First-principles data

At the PBE+D3(BJ) level, the (11-20) surface of Al4AsSb3 in R3m (10.7 Å film) shows an ionization energy of 4.92 eV.
According to PBE+D3(BJ), the (010) surface of GaAlN2 in Cm (7.9 Å film) has an ionization energy of 5.70 eV.
According to DFT (PBEsol), the (100) surface of rutile GeO2 in P42/mnm (8.8 Å film) has an ionization energy of 8.44 eV.
At the r2SCAN meta-GGA level, a sheet of WMoSe$_{3}$Te (remark: doubtful) shows an ionization energy of 5.06 eV.
According to DFT (PBE), the (001) surface of stishovite (SiO2) in P42/mnm (4.0 Å film) has an ionization energy of 6.90 eV. Measurements on SiO2 (amorphous) find an ionisation energy of 9.4 eV.
At the DFT (PBEsol) level, a (11$\bar{2}$0)-oriented surface of lanthanum oxyselenide (La$_{2}$O$_{2}$Se) in P$\bar{3}$m1, No. 164 (4.0 Å film) shows an ionization energy of 4.52 eV.
According to DFT (PBE), a (001)-oriented surface of bismuth disulfide (BiS$_{2}$) in C2/m, No. 12 (13.2 Å film) has an ionization energy of 5.06 eV.
According to r2SCAN+D3(BJ), a sheet of α-titanous chloride (1 layer) has an ionization energy of 5.67 eV.
At the DFT-LDA level, a sheet of In$_{2}$SeS in R3m, No. 160 (1 layer) (remark: doubtful) shows an ionization energy of 6.09 eV.
According to rev-vdW-DF2, a sheet of GST-124 (GeSb$_{2}$Te$_{4}$) in R3m, No. 160 (1 layer) (remark: doubtful) has an ionization energy of 4.76 eV.
According to HSEsol, the (11-20) surface of CuPt-ordered InGaAs2 in R3m (8.4 Å film) has an ionization energy of 5.36 eV.
At the r2SCAN meta-GGA level, a sheet of boron monophosphide (BP) in P6$_{3}$/mmc, No. 194 (3 layers) shows an ionization energy of 5.34 eV.
At the PBE+D3(BJ) level, a (110)-oriented surface of CdMgSe$_{2}$ in I$\bar{4}$2d, No. 122 (8.5 Å film) shows an ionization energy of 6.09 eV.
At the PBE+D3(BJ) level, a sheet of MoWSe$_{4}$ in Pm, No. 6 (4 layers) (remark: doubtful) shows an ionization energy of 4.94 eV.
According to DFT (PBE), a (0001)-oriented surface of SnGe in R$\bar{3}$m, No. 166 (21.5 Å film, hydrogen-capped) has an ionization energy of 4.62 eV.
According to DFT (PBEsol), a (11$\bar{2}$0)-oriented surface of Al$_{4}$GaP$_{2}$Sb$_{3}$ in R3m, No. 160 (6.2 Å film) has an ionization energy of 5.03 eV.
At the r2SCAN meta-GGA level, the (0001) surface of LuOF in R-3m (6.2 Å film) shows an ionization energy of 6.74 eV.
At the HSE06@PBE level, a (100)-oriented surface of YAP (yttrium monoaluminate) (8.0 Å film) shows an ionization energy of 7.55 eV.
At the r2SCAN meta-GGA level, the (11-20) surface of Ga3AlP2As2 in R3m (3.9 Å film) shows an ionization energy of 5.74 eV.
According to HSEsol, the (11-20) surface of CuPt-ordered InGaSb2 in R3m (9.1 Å film) has an ionization energy of 5.00 eV.
According to optB88-vdW, a sheet of MoWTe$_{4}$ in Pmmn, No. 59 (4 layers) has an ionization energy of 4.97 eV.
According to DFT (PBEsol), a (11$\bar{2}$0)-oriented surface of Cd$_{2}$PCl in P3m1, No. 156 (6.4 Å film) has an ionization energy of 5.43 eV.
According to DFT (PBE), the (110) surface of Rb2Se3 in Cmc21 (18.7 Å film) has an ionization energy of 3.92 eV.
According to DFT-LDA, a (11$\bar{2}$0)-oriented surface of VInC$_{2}$ in R3m, No. 160 (6.8 Å film) has an ionization energy of 4.35 eV.
According to r2SCAN+D3(BJ), a sheet of MoSeTe in Pnma, No. 62 (2 layers) has an ionization energy of 5.09 eV.
At the r2SCAN+rVV10 level, a sheet of H2NiO2 in P-3m1 (2 layers) shows an ionization energy of 2.83 eV.
According to LAK, a sheet of BiSbSeS$_{2}$ has an ionization energy of 5.95 eV.
According to DFT-LDA, a (10$\bar{1}$0)-oriented surface of wurtzite zinc monoselenide in P6$_{3}$mc, No. 186 (3.5 Å film) has an ionization energy of 5.92 eV. Experiment gives ZnSe (phase not stated) an ionisation energy of 6.82 eV (photothreshold).
According to DFT (PBEsol), the (001) surface of K3SbS4 in I-43m (7.7 Å film) has an ionization energy of 5.85 eV.
According to RPBE, a sheet of Pt$_{2}$Pd$_{2}$TeSe$_{3}$S$_{4}$ (remark: doubtful) has an ionization energy of 4.90 eV.
At the HSE06@PBE level, a sheet of molybdic anhydride-II (2 layers) shows an ionization energy of 9.57 eV. When MoO3 (Pnma) is measured, the ionisation energy is 9.5 eV.
According to DFT (PBEsol), a (110)-oriented surface of cubic gallium(III) antimonide (4.3 Å film) has an ionization energy of 4.85 eV. Measurements on the (110) surface of GaSb (F-43m) find an ionisation energy of 4.76 eV (single crystal, (110) face, photoelectric threshold).